First-principles data

r²SCAN run on tetragonal Ca4 Pt1 in I4_1/amd finished: shear modulus = 15.7 GPa, Young's modulus = 39.8 GPa, lateral contraction ratio ν = 0.27, calculated density = 3.41 g/cm³, bulk modulus B = 28.1 GPa, elastic anisotropy (universal index) = 0.19
r²SCAN run on tetragonal Au1 Ni1 Ti2 in P4mm finished: shear modulus = 63.9 GPa, Young's modulus = 169 GPa, lateral contraction ratio ν = 0.32, calculated density = 9.66 g/cm³, bulk modulus B = 157 GPa, elastic anisotropy (universal index) = 0.80
r²SCAN run on monoclinic Al4 Cu2 Ti3 in C2/m finished: shear modulus = 90.0 GPa, Young's modulus = 219 GPa, lateral contraction ratio ν = 0.22, calculated density = 4.67 g/cm³, bulk modulus B = 129 GPa, elastic anisotropy (universal index) = 0.05
r²SCAN run on orthorhombic Au3 Ga1 Y4 in Pmm2 finished: shear modulus = 21.8 GPa, Young's modulus = 60.1 GPa, lateral contraction ratio ν = 0.38, calculated density = 8.86 g/cm³, bulk modulus B = 83.3 GPa, elastic anisotropy (universal index) = 7.9